DFT results

Nb7Cu (I4/mmm), +5.4% shear strain between [001] and [100]
functional: DFT (r2SCAN)
DOS near EF (about ±0.2 eV): 1.002 states/eV per atom
total energy per atom referenced to zero strain: 6.531 meV atom⁻¹
τ: 2.132 GPa

L12 TiPt3 (Pm-3m), +1% uniaxial strain along [001], other dimensions held
functional: TPSS
remark: doubtful
DOS near EF (about ±0.2 eV): 0.478 states/eV per atom
average Fermi velocity: 2.370 10⁵ m/s

PdNO2F6 (Cmmm)
functional: DFT (LDA)
DOS near EF (about ±0.2 eV): 0.780 states/eV per atom
spin polarization P close to the Fermi level: -22.59 %
largest local spin magnetic moment μ_spin: 0.191 μB

Pt4Pd4Ga (I4/mmm)
functional: DFT (r2SCAN)
DOS near EF (about ±0.2 eV): 0.958 states/eV per atom
arithmetic mean of the Voigt and Reuss shear moduli: 56.74 GPa
VRH Young's modulus: 156.8 GPa
elastic tensor component C11: 301.1 GPa
elastic tensor component C12: 153.3 GPa
elastic tensor component C13: 203.0 GPa